Simulation summary

Al(CH₃)₂ClF* dissociation to Al(CH₃)₂F* + Cl* on the (110) face of the γ phase of TiAl, Al-terminated; optB88-vdW//rev-vdW-DF2 (remark: the same calculation in rev-vdW-DF2 missed its lab check); activation energy from the adsorbed reactant: 0.51 eV
the gas-phase silylation MoO2Cl2 + Si2Cl6 → MoO2(SiCl3)Cl + SiCl4; ωB97M-V//ωB97X-D3(BJ) (remark: not checked against measurements); activation enthalpy ΔH‡ at 298 K for the singlet pathway from isolated reactants: 223.3 kJ/mol
Sr/Ta co-substituted Pca2₁ ZrO₂ (Sr on 3.12% of cation sites, Ta on 6.25% of cation sites), zero external stress, random alloy modelled by one Zr₂₉Ta₂SrO₆₄ SQS; HSE06; orientationally averaged static dielectric constant, clamped cell: 25.7; static relative permittivity εr along the long axis a at constant strain: 21.7; εb at fixed strain (static): 28.2; polar-axis (c) static dielectric constant, strain-clamped: 27.1
underdense amorphous InGaZnO₄ of density 4.75 g/cm³, O atom (bonded to 1 In, 1 Ga and 1 Zn; 3.17 Å from the defect) at an O vacancy holding two H (charge 0; as two H on metals; the missing O was bonded to 2 In, 1 Ga and 1 Zn; nearest metals In at 2.0 Å, Ga at 2.3 Å, In at 2.5 Å, Zn at 2.5 Å and Zn at 3.4 Å); r2SCAN (remark: such values missed their lab check; a learned potential made the glass); ¹⁷O quadrupole coupling C_Q (eQV_zz/h): 6.25 MHz; quadrupole asymmetry parameter η: 0.29
amorphous In-Ga-Zn-O (In:Ga:Zn = 1:3:2), O atom (bonded to 1 In, 2 Ga and 1 Zn at 1.83 to 2.43 Å), melt-quench model no. 4, without defects; r2SCAN (remark: such values missed their lab check; a learned potential made the glass); ¹⁷O quadrupole coupling C_Q (eQV_zz/h): -3.00 MHz; quadrupole asymmetry parameter η: 0.86
H2O2 adsorbed on dried amorphous SiO2, with strained, exposed Si and 1.4 free OH per nm², coverage 0.69 per nm², intact; r2SCAN+rVV10 (remark: one small patch, and a learned potential made the glass; the surface is metastable, as it has a lower form); energy cost of deforming the surface to its adsorbed geometry: 1.28 eV; deformation energy of the adsorbate: 0.13 eV; ΔE_int of the deformed adsorbate and slab: -2.55 eV; E_ads,nl (nonlocal dispersion part of the adsorption energy): -0.14 eV; ΔZPE_ads: 0.09 eV; highest harmonic wavenumber of the adsorbate: 3284 cm-1
neutral Ni atom interacting with a neutral Rb atom in vacuum, lowest electronic state found, relative to the separated-atom limit; scalar-relativistic MP2 (remark: not checked against measurements); interaction energy at a separation of 0.35 Å: 4590.6 eV; interaction energy at a separation of 0.4 Å: 3176.0 eV; interaction energy at a separation of 0.45 Å: 2284.0 eV; interaction energy at a separation of 0.5 Å: 1667.6 eV; interaction energy at a separation of 0.6 Å: 934.4 eV; interaction energy at a separation of 0.7 Å: 539.0 eV
Ru in P63/mmc, P on Ru's site at the I1 stacking fault on (0001); r2SCAN (remark: this method missed its lab check); Δγ per 1% of sites (dilute random solution estimate): -15.8 mJ/m²
gas-phase reaction Ru(tmm)(CO)2 + C6H5OH → RuH(OC6H5)(tmm)(CO)2, second reactant: a molecular model of a phenolic hydroxyl; surface modeled: an oxidised carbon mask, or a resist; tmm: trimethylenemethane; ωB97X-V (remark: a species has a lower, rearranged form; a species is a high-lying triplet, not what would really form); charge on the ruthenium centre in the product by Hirshfeld partitioning: 0.35 e
gas-phase reaction AlF3(AsH3) → AlF3 + AsH3; a collision-limit estimate on ωB97M(2)//PBE0-D3(BJ) (remark: not checked against measurements); log10(k∞,max/s⁻¹) at 200 °C: 9.4; log10(k∞,max/s⁻¹) at 300 °C: 10.7; log10(k∞,max/s⁻¹) at 400 °C: 11.5
Hf(OMe)4 adsorbed on W(110), with half a layer of O in threefold hollows (2×1), coverage 0.88 per nm², intact; rev-vdW-DF2 (remark: not checked against measurements; counts from the monomer, though the vapour can be largely dimers); adsorption energy, negative when adsorption is favourable: -2.13 eV
rhombohedral Sb2Te3 in R-3m, interstitial Ti; r2SCAN+rVV10; Bader charge of the Ti atom in charge state +3: 1.41 e
α-Al₂O₃, C–C defect pair (C_O–C_Al), charge -3, atom: C with 1 C at 1.25 Å and 3 Al at 1.96 to 2.11 Å, part of the defect; PBEsol ΔSCF on r2SCAN geometries (remark: such values missed their lab check; less sure, as charge may have moved towards the hole); C 1s BE shift referenced to the carbon-on-aluminum defect with charge +1: -10.26 eV
gas-phase reaction CrCp2 → CrCp + Cp; ωB97M-V//PBE0-D3(BJ) (remark: not checked against measurements; a ground state's spin is unsure); bond dissociation enthalpy at 298 K: 376.2 kJ/mol; Gibbs free energy of reaction at 298 K and 1 bar: 314 kJ/mol; Gibbs free energy of reaction at 500 K and 1 bar: 272 kJ/mol; Gibbs free energy of reaction at 700 K and 1 bar: 230 kJ/mol
ZnI + Br⁺ + 2e⁻ channel in the electron ionization of gas-phase ZnBrI; CCSD(T)//ωB97X-D3(BJ) (remark: not checked against measurements); 0 K thermochemical threshold energy: 15.53 eV
Co(0001), with a full layer of H in fcc hollows, band of the in-plane vibration of H bonded to three Co (the 2nd highest in wavenumber of 4 such; 19 modes per cell), supercell cross-section 0.8 nm²; r2SCAN+rVV10 (remark: such values missed their lab check in r2SCAN+rVV10); lowest harmonic frequency in the band: 1003 cm-1; maximum harmonic wavenumber among the band's modes: 1098 cm-1
gas-phase reaction AlHF2 → AlF + HF; RPBE//PBE0-D3(BJ) (remark: the same calculation in ωB97M-V missed its lab check on main-group barriers); Eyring activation enthalpy at 298 K (single step): 271.7 kJ/mol
YSi in Cmcm, interstitial Si; PBEsol (remark: the same calculation in r2SCAN missed its lab check on diffusion in compounds; a lower path may exist); migration barrier along the a axis: 1.32 eV; sum of defect formation energy and migration barrier along a, stoichiometric crystal at 300 °C: 4.18 eV; activation energy for migration along [010]: 1.32 eV; activation energy Q for diffusion ∥ b, defect formation energy plus migration barrier, stoichiometric compound at 300 °C: 4.18 eV; activation energy for migration along [001]: 0.89 eV; Q∥c (formation plus migration), stoichiometric crystal at 300 °C: 3.75 eV
Sb ad-cluster of 5 atoms on a freestanding MoS₂ sheet one layer thick, lacking one in 16 of its top S atoms, lowest-energy isomer identified, without surface reaction; r2SCAN+rVV10 (remark: this method missed its lab check); average energy per atom needed to remove all atoms of the cluster from the surface to vacuum as free atoms: 2.63 eV
gas-phase reaction SnCl3(NHMe) → SnHCl3 + HN=CH2; PBE0-D3(BJ) (remark: not checked against measurements); ΔH(298 K) of reaction: 121.0 kJ/mol; reaction entropy at a temperature of 298 K and a pressure of 1 bar: 146 J/(mol K)
gas-phase DI channel e⁻ + HfCl₃Br → 2e⁻ + HfCl₂Br⁺ + Cl; ωB97M-V//ωB97X-D3(BJ) (remark: not checked against measurements); 0 K thermochemical threshold energy: 12.94 eV
aqueous cleavage of the Si-C bond of Si(OH)3-CH2SiH3 (a cluster model of SiC or SiCO) by HF with H3O⁺, 3 further explicit waters, etchant at 1 mol/L, its parts already together, dissociative path; ωB97M-V/C-PCM//B3LYP-D4 (remark: this method missed its lab check; no saddle was found, so a constrained structure stands in for it; in ωB97M-V/SMD it lies below a neighboring minimum, so is no barrier from that side); Gibbs free energy at 25 °C of the 3rd activated complex (Si-F bond making plus 2 hydrogen transfers) minus that of the isolated reactants: 104.6 kJ/mol
Cl/Si(100)-(2×1) (two Cl per dimer, one on each atom), one impact of a neutral 35 eV Ar atom, incident along the normal, aimed at a point 0.1 Å from the highest atom, which is Cl, on a line that passes 0.10 Å from Cl 1.9 Å above the top and 0.67 Å from Si at the top, slab at 0 K, depths below the host's highest atom, negative above it; r2SCAN molecular dynamics (remark: one trajectory, not a mean); instantaneous penetration depth of the projectile at 66 fs: -3.32 angstrom; instantaneous penetration depth of the projectile at 105.4 fs: -3.75 angstrom; instantaneous penetration depth of the projectile at 147.4 fs: -4.24 angstrom; instantaneous penetration depth of the projectile at 189.4 fs: -4.75 angstrom; instantaneous penetration depth of the projectile at 228.4 fs: -5.23 angstrom
a-In-Ga-O (cation ratio In:Ga = 1:5), O atom (neighbours Ga at 1.89 Å (which has 4 O), Ga at 1.96 Å (5 O), Ga at 2.07 Å (5 O); 2.37 Å from the defect) at an O vacancy (charge +1; the missing O was bonded to 3 Ga; nearest metals Ga at 1.5 Å, Ga at 1.9 Å, Ga at 2.1 Å, Ga at 3.2 Å and Ga at 3.5 Å); r2SCAN (remark: not checked against measurements; a learned potential made the glass; this form is never the stable one in HSE06); isotropic hyperfine interaction constant of the ¹⁷O nucleus: -64.7 MHz; smallest-magnitude ¹⁷O A-tensor principal component: -48.3 MHz; intermediate-magnitude principal value of the ¹⁷O hyperfine tensor: -48.9 MHz; largest-magnitude principal component of the oxygen-17 hyperfine interaction: -96.7 MHz